DFT results

- short-circuited bottom SrRuO$_{3}$(001) (SrO-terminated) / tetragonal P4mm PbTiO$_{3}$(001) / top Pt(001) capacitor, 17 cation planes thick, ending in TiO2, cubic perovskite SrRuO3 and fcc Pt strained to fit the film, abrupt single-domain model, polarized away from the top interface, reached by spontaneous reversal from the opposite polarity, planes counted from the interface that the polarization points away from: r²SCAN+rVV10 (remark: not checked against measurements) polar cation–anion offset (out of plane, cation plane no. 7) 0.27 angstrom, polar cation–anion offset (out of plane, cation plane no. 8) 0.34 angstrom, polar cation–anion offset (out of plane, cation plane no. 9) 0.27 angstrom, polar cation–anion offset (out of plane, cation plane no. 10) 0.34 angstrom, polar cation–anion offset (out of plane, cation plane no. 11) 0.27 angstrom, polar cation–anion offset (out of plane, cation plane no. 12) 0.34 angstrom